First-principles data

atomic N adsorbed on Ru(0001) precovered with 1.3 cod per nm², 1.59 nm² cell, cod: 1,5-cyclooctadiene / RPBE//rev-vdW-DF2 (remark: the same calculation in rev-vdW-DF2 missed its lab check on clean surfaces) / formation energy referenced to gas-phase NH3 and H2 0.12 eV